Calculated properties

In4NSb3 (space group P3m1); SevenNet-0 (machine-learned potential) (remark: without LO-TO splitting); top optical phonon 495 cm⁻¹
monoclinic ordered MgSe0.75Te0.25 (space group Cm, no. 8); GGA-PBEsol (remark: without LO-TO splitting); top optical phonon 304 cm⁻¹
In2Al5N4As3 (space group Cm); MACE-MPA-0 (machine-learned potential) (remark: doubtful: it relaxed to a cell whose proportions differ from the given one's by over 8%; without LO-TO splitting); top optical phonon 655 cm⁻¹
rhombohedral ordered Ge0.625Si0.375 (space group R3m, no. 160), under uniaxial strain of +2.4% in the [11-20] direction; r2SCAN meta-GGA; volume 22.0 Å³ per atom
Ag3Pt5 (space group Amm2), on the lattice of Ag3Au5; HSE06 hybrid DFT; calculated band gap 0.00 eV
orthorhombic SnPdSb2 (space group Cmmm, no. 65); DFT-LDA; volume 23.9 Å³ per atom
trigonal SnMgSeO6 (space group P312, no. 149); PBEsol+D3; volume 11.3 Å³ per atom
tetragonal InPb2O3F (space group P4/nmm, no. 129); r2SCAN+rVV10; calculated band gap 2.13 eV